{"formula": "InGaZnO4 in non-crystalline form", "case": "reaction In-O + H2 → In-H + H-O of one molecule with one In-O bond, at one 2.19 Å bond picked as typical, with the attacked In bonded to 6 O, and the leaving O to 4 In at angles of 108°, 112° and 139° to the bond, with the molecule beside it, before it reacts", "xc": "r²SCAN+rVV10", "remark": "a learned potential made the glass", "net charge on the attacked In by Bader partitioning [e]": 1.94, "Bader charge q(O) of the leaving atom [e]": -1.27, "Bader charge on the attacking H atom of the molecule [e]": 0.05, "Bader charge of the transferred hydrogen [e]": -0.09}